Computed values

MgZnSiAl$_2$ (I4mm, no. 107) was studied in PET-OMAD-S (machine-learned potential), where its mean atomic volume equals 18 Å³/atom.
SrB$_6$ (Pm$\bar{3}$m, no. 221) was studied in MS2, where its mean atomic volume equals 10 Å³/atom.
CmPd$_3$ (Pm$\bar{3}$m, no. 221) was studied in DFT (PBEsol), where its mean atomic volume equals 17 Å³/atom.
C$_{16}$H$_4$F$_6$As$_2$S$_2$ (P$\bar{1}$, no. 2) was studied in HSE06+D3, where its mean atomic volume equals 13 Å³/atom.